interstitial O near the interface of Al2O3 on Ge(001), 0.1 Å into the amorphous Al2O3 from interface 2, the lower (001) face of Ge against Al2O3, bonded to 1 Al + 2 Ge at charge 0, bonded to 2 Ge at charge -2, Fermi level at the VBM of Ge, against O2 molecules
functional: DFT (r2SCAN)
remark: one site in one model; the defect moves or rebonds away from this site; not converged with the cell's size; not checked against measurements
formation energy (charge 0): -2.18 eV

near-interfacial H_i defect in a heterostructure of a-Al2O3 on bixbyite In2O3(001), 1.2 Å into the amorphous Al2O3 from interface 1, bonded to 1 O at charge +1, bonded to 2 In at charge -1, Fermi level at the VBM of bixbyite In2O3, against H2 molecules
functional: DFT (r2SCAN)
remark: one site in one model; not checked against measurements
formation energy (charge +1): -2.61 eV
formation energy (charge 0): 2.25 eV

SiH3SiHSiH3 adsorbate on Si-terminated Mo3Si(110) bearing 14.8 F atoms nm⁻², 1.35 nm² cell
functional: r²SCAN+rVV10//rev-vdW-DF2
remark: the same calculation in rev-vdW-DF2 missed its lab check on clean surfaces; the surface itself rearranges; the layer rearranges into a lower form than its reference; may include a further rebuilding of the surface
formation energy (against SiH4(g) and H2(g)): 0.01 eV

near-interface Si vacancy in Si2N2O/Si(001), 2.1 Å into the Si from interface 2, at a site bonded to 4 Si, Fermi level at the VBM of Si, against Si
functional: DFT (r2SCAN)
remark: one site in one model; not checked against measurements
formation energy (charge +2): 2.18 eV
formation energy (charge +1): 1.83 eV
formation energy (charge 0): 1.77 eV
formation energy (charge -1): 2.64 eV

CH2N on Al-terminated ZrAl3(110) with the ZrAl₃-type (D0₂₃) structure
functional: optB88-vdW//rev-vdW-DF2
remark: the same calculation in rev-vdW-DF2 missed its lab check
formation energy (against CH4(g), NH3(g) and H2(g)): 0.30 eV

CCHCHCO adsorbed on Ir(100)
functional: rev-vdW-DF2
remark: this method missed its lab check
formation energy (against CH4(g), H2O(g) and H2(g)): 3.80 eV

N_ad on Cp/Rh(111) with a Cp surface density of 1.9 nm⁻², 1.57 nm² cell
functional: rev-vdW-DF2
remark: this method missed its lab check on clean surfaces
formation energy (against NH3(g) and H2(g)): 0.37 eV

Ni(CH2CHCH2)Cp adsorbed on Ni-terminated δ-Ni2Si(100) (axes b < a < c) precovered with 3.8 Cl per nm², 1.05 nm² cell
functional: r²SCAN+rVV10//rev-vdW-DF2
remark: the same calculation in rev-vdW-DF2 missed its lab check on clean surfaces
formation energy (against Ni(CH2CHCH2)Cp(g)): -2.73 eV
change in adsorption energy from the clean surface (positive if weaker): 0.83 eV